Simulation summary

1. AlN (aluminum nitride), Ge-Zr pair (Ge_Al–Zr_Al), charge -1, spin 1/2, about Cs symmetry, nucleus: N with 3 Al at 1.85 to 1.89 Å and 1 Zr at 2.14 Å, 2.14 Å from the atom with the most spin, mean of 2 alike: r2SCAN on HSE06 geometries ¹⁴N nuclear quadrupole coupling constant -0.81 MHz, atomic spin population (Voronoi partitioning) 0.043 electrons
2. β-Si3N4(0001) termination carrying 6.0 NH2 + 6.0 NH per nm², surface N atom (bonded to H and Si, and to Zr of the adsorbate; accepting an H bond from N; 0.1 Å above the adsorbate-free surface's top heavy atom) beside the adsorbed product of the step N-Zr(NEtMe)3* + NH3 → N-Zr(NH2)(NEtMe)2* + HNEtMe (earlier: Zr(NEtMe)4 binds at N-H and loses NEtMe as HNEtMe), 0.67 nm⁻² coverage: PBEsol ΔSCF on r2SCAN+rVV10 geometries (remark: its lab check passed, but had no case like this; the product may have lower forms) N 1s core-level binding energy (CLBE, from the surface's pre-adsorption vacuum level, aligned to one measured peak) 400.31 eV, N 1s binding energy shift relative to the substrate peak -0.24 eV
3. Rh(CO) on the Si-terminated RhSi(011) surface (MnP type, axes b < a < c) with a precoverage of 2.5 Cl per nm², surface cell area 1.58 nm²: rev-vdW-DF2 net Bader charge of the adsorbate -0.40 e, adsorption-induced work function shift Δφ -0.02 eV, highest harmonic vibrational frequency of the adsorbate 1988 1/cm
4. α-quartz SiO2(0001) with 9.7 geminal silanols per nm², after 9.7 exchanges per nm² of OH for F, one impact of a neutral 25 eV Ar atom, incident along the normal, on a line that passes 1.19 Å from F 1.3 Å above the top and 1.39 Å from Si at the top, slab at 0 K: r2SCAN molecular dynamics (remark: not checked against measurements; one trajectory, not a mean) kinetic energy Ek of Ar after scattering from the surface 3.61 eV, reflected Ar energy as a percentage of its incident energy 14.4 %, off-normal exit angle of the reflected Ar projectile 35 °, total scattering angle of reflected Ar with respect to the incident beam direction 145 °
5. O diffusion along the Σ17 (530)[001] symmetric tilt grain boundary in bcc Mo: GGA-PBEsol (remark: the same calculation in r2SCAN missed its lab check; the path in the bulk is nearly flat, and its top is unsure) change in diffusion activation energy from bulk to boundary (direction of lowest activation energy) 1.06 eV, ΔQ + E_seg for the direction of lowest activation energy, with ΔQ = Qgb − Q_bulk -1.18 eV
6. the transition state in the aqueous cleavage of the Si-Si bond of SiH3-SiH3 (a cluster model of silicon) by HF, no further explicit waters, etchant at 1 mol/L, direct path with no adduct; at this point: Si-F forms, Si-Si breaks and H transfer: B3LYP-D4/C-PCM Si-Si bond distance (bond to the leaving group) 2.610 angstrom, absolute value of the imaginary frequency 1080 1/cm, internuclear distance of the nascent Si–F bond 2.328 angstrom, forming bond–leaving group bond angle 77 °
7. one Bi adatom at the triangular-microfaceted B step of the Rh(111) surface: transition-state theory on RPBE with PBEsol's prefactor (remark: the same calculation in r2SCAN+rVV10 missed its lab check on barriers) ledge-diffusion hop rate per path along the step bottom at 25 °C 5800 s⁻¹, ledge-diffusion hop rate per path along the step bottom at 100 °C 270000 s⁻¹, ledge-diffusion hop rate per path along the step bottom at 250 °C 2.2e+07 s⁻¹, ledge-diffusion hop rate per path along the step bottom at 400 °C 2.5e+08 s⁻¹
8. As2Se3 with an amorphous structure, reaction As-As + HCl → As-Cl + H-As of one molecule with one As-As bond, for the bond with the lowest-energy transition state found: rev-vdW-DF2 on r2SCAN+rVV10 geometries (remark: barely checked against measurements; a learned potential made the glass; probably about 0.2 eV too low, to judge by coupled cluster on molecules; a higher saddle may lie on the way) activation energy Ea from the lowest-energy pre-reaction state at the bond 0.88 eV
9. bare TiN(100), surface Ti atom (bonded to 5 N, and to Si of the adsorbate; 0.1 Å below the adsorbate-free surface's top heavy atom) beside intact adsorbed SiCl2, coverage 0.86 per nm²: r2SCAN ΔSCF on r2SCAN+rVV10 geometries (remark: its lab check passed, but had no case like this) Ti 2p3/2 binding energy shift relative to the substrate peak -0.12 eV, initial-state component of the Ti 2p3/2 binding energy shift with respect to the substrate line -0.14 eV, core-hole screening contribution to the Ti 2p3/2 BE shift relative to the substrate signal 0.02 eV
10. aqueous cleavage of the Si-O bond of SiF-O at a corner of the cube Si8O12, whose other corners bear H (a cluster model of SiO2) by HF, 3 extra explicit H2O, [etchant] = 1 M, associative pathway: ωB97M-V/SMD//B3LYP-D4 (remark: this method missed its lab check) electronic energy of the product complex relative to the isolated reactants -27.3 kJ/mol
11. P21/c Hf0.5Zr0.5O2 co-doped with 3.12% Ga on the cation sublattice and 1.56% F on the anion sublattice, fully relaxed, single Zr16Hf15GaO63F SQS: GGA-PBEsol εr^S (static, mean) 19.2, lowest eigenvalue of the clamped static dielectric tensor 15.8, second-largest principal static permittivity at constant strain 20.1, highest principal static k value at fixed strain 21.7
12. cubic In2O3, N-H pair (N_O–H_i), total spin moment of 1 μB in the +3 charge state and 0 μB in the +2 charge state, with a metastable structure in the +3 charge state: DD-r2SCAN (remark: it has rearranged away from the named sites; one charge is never the lowest (negative U); the pair isn't bound at some charges) (+3/+2) triple donor level above the valence band 1.08 eV, (+3/+2) triple donor level below the conduction band 2.44 eV
13. HfSiO4 in I41/amd, Si on Hf's site next to a vacancy of Hf, charge 0, spin 1, about C1 symmetry, nucleus: Si with 4 O at 1.61 to 1.70 Å, 1.7 Å from the atom with the most spin: PBEsol on HSE06 geometries atomic spin population (Voronoi partitioning) -0.005 electrons
14. one Ne atom on free-standing monolayer 1H-WS2 with a vacancy of one W and three of its S neighbours (cut from the upper face): rev-vdW-DF2 on r2SCAN+rVV10 geometries (remark: r2SCAN+rVV10 missed its lab check on the few such cases measured; the defect has reconstructed, with an atom moved to another site) physisorption adsorption energy at the upper-surface minimum, negative if favorable -0.054 eV, adsorption energy (in its physisorption well on the way out below, negative if bound) -0.059 eV
15. polar orthorhombic (Pca21) HfO2 with Al on 3.12% of the cation sites, Sc on 3.12% of the cation sites and compensating vacancies on 1.56% of the O sites, stress-free, one quasi-random Hf30AlScO63 cell, single domain, axis 1 the long one and 3 along the polarization as counted from fluorite: LDA (remark: not checked against measurements) piezoelectric tensor element e33 -1.58 C m⁻², piezoelectric tensor element e31 -1.06 C m⁻², piezoelectric tensor element e32 -1.23 C m⁻², piezoelectric tensor element e15 -0.07 C m⁻², piezoelectric tensor element e24 0.66 C m⁻²
16. cubic Nb in Im-3m, dissolved Sb: r²SCAN (remark: this method missed its lab check on differences between solutes) equilibrium vacancy-mechanism diffusion activation energy Q, measured from its lowest-energy site 3.17 eV
17. gas-phase ligand exchange Rh(EtCp)(CO)2 + AlH3 → RhH(CO)2 + AlH2(EtCp): r2SCAN-D4//ωB97X-D3(BJ) (remark: not checked against measurements) ΔH of reaction at 298 K 95.8 kJ/mol
18. PH on the Al-terminated (10-11) surface of Ni2Al3: optB88-vdW//rev-vdW-DF2 (remark: the same calculation in rev-vdW-DF2 missed its lab check) formation energy relative to PH3(g) and H2(g) -1.40 eV
19. the aqueous equilibrium [Au(C2H7NO)(H2O)3]³⁺ ⇌ [Au(C2H6NO)(H2O)2]²⁺ + H2O + H⁺, ligand, in any protonation state: ethanolamine: r2SCAN-D4/SMD//B3LYP-D4 with 12 explicit outer waters (remark: the same calculation in ωB97M-V/SMD missed its lab check; the method's mean absolute error on like measurements is 2.6 log units) −log₁₀ Ka (T = 25 °C) -6.3
20. initially bare amorphous HfO2, then modified (O replaced by 2 F: 0.8 per nm²), recoil ejection of HfF from the surface, kick along the outward normal to the group HfF as a whole with ligands that it shared with its neighbours, which has 5 Hf-O and 1 F-Hf bonds to the surface and whose Hf lies 1.08 Å below the highest atom, 1.19 nm² cell at 0 K, one trajectory after a recoil of 20.49 eV, the departing fragment being the kicked atoms with any ligands that hung on them, less any that have broken away: r2SCAN molecular dynamics (remark: a learned potential made the glass) highest inward force on the departing fragment 6.56 eV/Å, height gained by the departing fragment at the maximum pull-back force 3.02 angstrom
21. adsorbate-free GaSb(110), etch step (*Sb)2(*SbH)GaCl → the surface without it + GaCl(g) (GaCl leaving; once the site has reacted with 1 HCl), 1.58 nm² surface cell: HSE06-D3(BJ)//r2SCAN+rVV10 (remark: not checked against measurements) energy change of reaction through to fully separated products 2.38 eV, energy change on desorption of the gaseous product 1.18 eV
22. OH-terminated anatase TiO2(001) (4.7 terminal OH nm⁻²), surface Ti atom (bonded to 6 O; 1.5 Å below the adsorbate-free surface's top heavy atom) beside intact adsorbed SiF4, 0.78 nm⁻² coverage: r2SCAN ΔSCF on r2SCAN+rVV10 geometries (remark: its lab check passed, but had no case like this; the real surface's full reconstruction is left out; its calibration, in a metal, may not carry over; less sure for a transition metal in a compound) Ti 2p3/2 core-level binding energy (CLBE, from the surface's pre-adsorption vacuum level, aligned to one measured peak) 463.45 eV
23. bare tetragonal SrTiO3(001), SrO-ended, ordered monolayer of the carboxylic acid C5H10O2 (R-COOH → RCOO* + H*, R = butyl, H* on a surface anion), packing density 3.3 molecules/nm², 1 per supercell: BEEF-vdW on rev-vdW-DF2 geometries (remark: not checked against measurements) grafting energy per molecule from the vapour onto the ungrafted surface (favourable when negative) -2.26 eV
24. rutile O2Sn, Hg dopant on a Sn site (Hg_Sn), global-minimum configuration found for each charge state: DD-r2SCAN (remark: not checked against measurements) (+1/0) donor level above the valence band 1.04 eV, pressure coefficient of the energy separation from the VBM up to the (+1/0) level 21 meV/GPa, pressure coefficient of the depth of the (+1/0) charge transition level below the conduction band edge 32 meV/GPa
25. gaseous SeO2, name: selenium dioxide: binary-encounter-Bethe (BEB) theory on G0W0 levels//ωB97X-D3(BJ) (remark: this method missed its lab check) maximum total electron-impact ionization cross section 6.44 Å²
26. Ge(100)-2×1 fully covered by Cl-Ge-Ge-Cl dimers, one impact of a neutral 25 eV Ar atom, normal incidence (polar angle 0°), impact parameter 0.1 Å to the highest atom (Cl), 0.10 Å to Cl 2.0 Å above the top and 0.69 Å to Ge at the top, slab temperature 0 K, depths below the host's topmost atom, negative above: r2SCAN molecular dynamics (remark: one trajectory, not a mean) Ek(projectile) at t = 70.6 fs 0.90 eV, Ek(projectile) at t = 99.7 fs 0.89 eV, Ek(projectile) at t = 129.7 fs 0.89 eV
27. adsorbed HCOOH on Ru(10-15) with preadsorbed C2H5 at 5.9 per nm², surface cell area 1.35 nm²: optB88-vdW//rev-vdW-DF2 (remark: the same calculation in rev-vdW-DF2 missed its lab check on clean surfaces; the layer rearranges into a higher form than its reference, and a lower one may exist; the layer has a lower arrangement that the search missed; the search may have missed a lower arrangement of the layer) adsorption energy, with more negative values meaning stronger binding -0.48 eV
28. hydrogen interstitial (H_i) in amorphous Sn-Zn oxide with Sn:Zn = 1:1, EF at CBM, ½H2 as reference state, 155-atom structure no. 1: HSE06 (relaxed in HSE06) (remark: a learned potential made the glass; not checked against measurements; includes a lasting rearrangement of the glass) ΔEf of OH adjacent to two trapped electrons at its lowest-energy site (q = -1) -0.41 eV
29. gaseous SnCl3(StBu), name: (tert-butanethiolato)trichlorotin: G0W0@ωB97X-D3(BJ)//ωB97X-D3(BJ) (remark: not checked against measurements) binding energy of occupied level 2, counted from the highest, with levels of like energy grouped 11.1 eV, binding energy of occupied level 3, counted from the highest, with levels of like energy grouped 11.8 eV, binding energy of occupied level 4, counted from the highest, with levels of like energy grouped 12.2 eV, binding energy of occupied level 5, counted from the highest, with levels of like energy grouped 12.8 eV, binding energy of occupied level 6, counted from the highest, with levels of like energy grouped 13.0 eV, binding energy of occupied level 7, counted from the highest, with levels of like energy grouped 13.7 eV
30. bimolecular gas-phase exchange SnH3Cl + AlH3 → SnH4 + AlH2Cl: ωB97X-D3(BJ) distance between the newly bonded Al and Cl atoms in the second product 2.10 angstrom, Mayer bond index for the Al-Cl bond formed in the second product 1.18, net charge on Al in the second product from Hirshfeld population analysis 0.52 e
31. zirconium at the coincidence-lattice interface between the (111) face of Cu and the (0001) face of Ti, one impurity atom per 0.66 nm², near-coincidence match of 4:3 surface cells, in-plane rotation 30°, misfit accommodated by straining the titanium -0.6% and -0.6%: GGA-PBEsol (remark: the same calculation in r2SCAN missed its lab check; an idealized interface, with no sites tried inside the Ti; the conductor would break within itself first) solute-induced change in the work of separation per solute atom in the Rice-Wang model, solute on the Cu side after fracture (negative = embrittling) -0.17 eV
32. SiO2/4H-SiC(1-100), Si atom (bonded to 4 O at 1.58 to 1.84 Å; 3.2 Å from the defect's centre; 5.9 Å into the amorphous SiO2 from the other interface) at an O vacancy (charge +2; 4.6 Å into the amorphous SiO2 from the interface) in a stack: r2SCAN ΔSCF on HSE06 geometries (remark: atoms' shifts narrowly missed their lab check; one small model of the interface; atoms move off their sites; a final state kept from drawing electrons into an empty level; the frozen core made Si's shifts 12% too large in test molecules; includes this model's interface dipole; not converged with the cell's size) Si 2p CLS vs. the mean BE inside defect-free 4H-SiC 4.84 eV